| formula | symmetry | functional | absorption of a small sphere in water (400 to 700 nm) [μm²/μm³] | absorption of a small sphere in water (700 to 1350 nm) [μm²/μm³] |
|---|---|---|---|---|
| LaMnO3 | P63/mmc | r2SCAN+U | 5.4 | 3.8 |
| tetragonal N5 Y4 Zr1 | I4/m | r2SCAN meta-GGA | 4.8 | 28 |